Simulation summary

With r2SCAN+rVV10, we obtain for PuSn2I6 (C2/m) an average QTAIM charge of Pu of 1.44 e, an average QTAIM charge of Sn of 0.95 e and an average QTAIM charge of I of -0.56 e.
Calculations on Br6CsInMn2 (#15) with r2SCAN+U+rVV10 yield an antiferromagnetic-to-paramagnetic transition temperature of 8.9 K, a mean-field estimate of the ordering temperature of 52 K, a Weiss temperature of -55 K, a magnon bandwidth of 5.4 meV and a speed of the fastest magnons of 3.1 km/s.
Calculations on Ba2MgGa3 (Cm) with r²SCAN yield an average Bader volume of Ba of 29.1 Å3, an average Bader volume of Mg of 11.5 Å3 and an average Bader volume of Ga of 32.1 Å3.
With r2SCAN shifted to the HSE06 gap, we obtain for AmK2O8RbV2 (#164) a direct absorption edge (α = 1 μm⁻¹) of 3.17 eV, a calculated absorption threshold measured from the band-gap energy of 0.05 eV, a direct absorption edge (α = 10 μm⁻¹) of 3.21 eV, a direct optical absorption coefficient α at λ = 589 nm of 0.00 per μm and a photovoltaic efficiency limit of a 0.5 μm film from direct optical transitions of 1.7 %.
Calculations on C12H36Br2P4Tc (I-42m) with r2SCAN+rVV10 yield a NN C–H separation of 1.09 Å, a NN C–P separation of 1.83 Å, a NN Tc–P separation of 2.41 Å and a NN Tc–Br separation of 2.62 Å.
With r²SCAN, we obtain for NaThCoH6 (F-43m) a conduction-band effective mass of 0.76 m_0.
Calculations on CGe2Mn2ScY (#8) with r²SCAN yield a V_zz at the C nucleus of -2.01 ×10²¹ V/m² and an electric field gradient asymmetry η at the carbon nucleus of 0.05.
Calculations on Cs2CdCl3F (Immm) with r2SCAN+rVV10 yield a hole effective mass along the b axis of 0.96 m_0, a m_h* (∥ c) of 17 m_0 and a hole effective mass along a of 24 m_0.
With r2SCAN+rVV10, we obtain for PtTe6Ti2 (#162) a NN Pt–Te separation of 2.72 Å and a NN Ti–Te separation of 2.76 Å.
With r²SCAN, we obtain for ScHfCu4 (F-43m) a N(E_F) with SOC of 0.70 per eV per atom and a binding energy per atom relative to free atoms (SOC included) of 4.40 eV atom⁻¹.
With r²SCAN, we obtain for Pt4RhRu (#123) a bulk modulus K of 273 GPa.
Calculations on BaO6Ru2 (#55) with r²SCAN yield a shear elastic modulus of 75.7 GPa, a Young modulus of 194 GPa, a Poisson's ratio ν of 0.28, a mass per unit volume of 6.22 g cm⁻³, a K of 137 GPa and an elastic anisotropy index Aᵁ of 1.2.
With r2SCAN+rVV10, we obtain for C11H13NO3 (#4) a hole mass 4° off the bc-plane normal of 4.8 m_0, a hole effective mass along the b axis of 5.5 m_0 and a m_h at 4° to [001] of 26 m_0.
Calculations on B3Co10W (#225) with r²SCAN yield a plasma energy ħω_p of 2.11 eV, a Fermi-surface rms average of v_F of 1.80 ×10⁵ m/s, a product of electrical resistivity ρ and carrier mean free path λ of 26.5 ×10⁻¹⁶ Ω m² and a transport spin polarisation of 32 %.
With r²SCAN, we obtain for Nb8O14Sr (#55) a conduction-band effective mass of 1.60 m_0.
With r²SCAN, we obtain for TbP (Fm-3m) (remark: metallic, and in good metals electrons carry most of the heat) a bulk-to-shear modulus ratio of 1.40, a v_l of 5.11 km/s, a transverse speed of sound of 3.09 km/s, an average elastic wave velocity v_m of 3.41 km/s, a Debye temperature θ_D of 357 K and a lower limit of lattice thermal conductivity of 0.77 W/(m·K).
Calculations on Ag2Au2Zn7 (#44) with r²SCAN yield a per-atom electron population of the occupied Ag(4d) states of 9.9, an occupied Ag 4d band centre relative to E_F of -5.41 eV, a per-atom electron population of the occupied Au(5d) states of 9.8, an occupied Au 5d band centre relative to E_F of -5.37 eV, a per-atom electron population of the occupied Zn(3d) states of 10 and an occupied Zn 3d band centre relative to E_F of -7.85 eV.
With r2SCAN shifted to the HSE06 gap, we obtain for Ag5(BF4)F4 (I-4) a long-wavelength index of refraction of 1.69, an electronic dielectric constant of 2.85, an optical constant n at 589 nm of 1.73, a Δn (long-wavelength limit) of 0.023, a birefringence (λ = 589 nm) of 0.017 and a direct absorption edge (α = 1 μm⁻¹) of 2.77 eV.
Calculations on CuPd2W (#123) with r²SCAN yield a width of the photon-energy range with hyperbolic dispersion of 0.00 eV and an avg. Im ε_inter for λ from 800 to 2500 nm of 43.
With r2SCAN+U, we obtain for AgCu2F7Rb2 (#139) a V_zz at the Cu nucleus of 29.2 ×10²¹ V/m², an electric field gradient asymmetry η at the copper nucleus of 0.00, an unsigned quadrupole coupling constant (QCC) of Cu of 155 MHz and a highest ν_NQR(Cu) of 77.6 MHz.
Calculations on NiTe2Ti (#53) with r2SCAN+rVV10 yield a wavelength at the reflectance minimum of 480 nm and a reflectivity at the dip wavelength of 40 %.
Calculations on Ba3N3Os (#176) with r²SCAN yield a hole effective mass in the ab plane of 15 m_0 and a m_h* (∥ c) of 0.86 m_0.
With r²SCAN, we obtain for AsO6SbZn (#163) an unsigned quadrupole coupling constant (QCC) of Sb of 93.4 MHz, a highest ν_NQR(Sb) of 28.0 MHz, a V_zz at the As nucleus of 2.02 ×10²¹ V/m², an electric field gradient asymmetry η at the arsenic nucleus of 0.00, an unsigned quadrupole coupling constant (QCC) of As of 15.2 MHz and a highest ν_NQR(As) of 7.59 MHz.
With r2SCAN+rVV10, we obtain for OsTaTe4 (#31) an average QTAIM charge of Os of -0.36 e, an average QTAIM charge of Ta of 1.40 e and an average QTAIM charge of Te of -0.26 e.